First-principles data

We ran r2SCAN ΔSCF on r2SCAN+rVV10 geometries on a surface Ru atom (bonded to 6 Al and 4 Ru, and to N of the adsorbate; level with the adsorbate-free surface's top heavy atom; one of 2 alike) beside reacted NF3 (split into N (on Al and Ru) and 3 × F (on Al and Ru)) on bare RuAl(110) (coverage 1.00 per nm²) (remark: its lab check passed, but had no case like this; other products may be lower) and found that its Ru 3d5/2 binding energy shift relative to the substrate peak is 0.66 eV, its ΔBE_initial(Ru 3d5/2) vs. substrate peak is 0.68 eV and its final-state (screening) contribution to the Ru 3d5/2 binding energy shift from the substrate line is -0.02 eV.